formula, system, theory, remark, result
amorphous InGaZnO_x (In/Ga/Zn molar ratio 10/1/1), "In atom (bonded to 5 O at 2.01 to 2.33 Å), defect-free, quenched sample 6", r2SCAN with semicore states, "such values missed their lab check, which had only other elements; a learned potential made the glass", quadrupole coupling C_Q of ¹¹⁵In -464 MHz
dissociation of adsorbed Ir(CH2CHCH2)(CO)3 into adsorbed Ir(CH2CHCH)(CO)3 and H on CH2CHCH2-precovered Ir(111) (3.1 CH2CHCH2 per nm²), 1.61 nm² cell, rev-vdW-DF2, "this method missed its lab check on clean surfaces' barriers; a bond is so stretched that an adsorbate may be little more than its pieces; a ligand is bound by another atom than usual; the barrier may be far too high, as the path may not begin at the reactant's lowest pose", activation barrier from the adsorbed reactant 0.80 eV